compound; system; theory; remark; net reaction energy E_rxn (reference: molecule in vacuum and empty glass matrix, negative values favorable) [eV]
amorphous Si28B24N54C8H10 cell representing SiBCN with 8 at.% H; reaction Si-C + CH3OH → Si-OCH3 + H-C of one molecule with one Si-C bond, mean of representative bonds, n = 3; PBE0-D3(BJ) on r²SCAN+rVV10 geometries; "the same calculation in r2SCAN+rVV10 missed its lab check on reaction energies; the glass is a bond-switching model; this glass's gap and easiest reactions may be those of defects; many such bonds gave no path; at some sites the attacked bond doesn't fully break"; 2.75